According to r2SCAN+D3(BJ), a neutral Sc vacancy in ScZn2 (P-62m) (27-atom supercell, Sc-rich conditions) has an energy of formation of 2.91 eV.

According to HISS+SOC, BaGaGe (P-6m2) has a DOS near E_F (about ±0.4 eV) of 0.372 states/eV per atom.

According to DFT-r2SCAN, a (11-20)-oriented NbO3Sr surface (R-3c) (5.7 Å slab) has a nearest-neighbor distance averaged over all atoms of 2.035 Å, a distance between the top and bottom atomic planes of the slab of 4.905 Å and a shortest interatomic distance of 1.856 Å.

According to DFT-r2SCAN, an Ag dopant on a Ga site in cubic GaP (site fraction 1/27) has an a-axis lattice constant of 5.458 Å, an average distance from the dopant site to its 4 nearest neighbors of 2.435 Å and a relative change in mean atomic volume of 0.329 %.

According to vdW-DF3-opt1, the (110) surface of Ti2RuRh (Fm-3m) (4.3 Å film) has a calculated energy band gap of 0.00 eV.

At the DFT-HSE06 level, the (11-20) surface of In3Al2P4Sb (R3m) (4.1 Å film) shows a surface energy of 0.53 J/m².

According to r2SCAN+D3(BJ)-ATM, a Sc dopant on a Mo site (site 1 of 2) in MoS4W (Cm) (site fraction 1/6) (remark: doubtful) has a total spin moment per cell of 0.219 μ_B and a max. atomic spin moment m_s of 0.071 μ_B.

According to SevenNet-l3i5 (machine-learned potential), a Cl dopant on an O site (1-fold site) in a sheet of CuO4S (site fraction 1/16) (remark: not the ground state) has a substitution energy E_sub of 0.82 eV.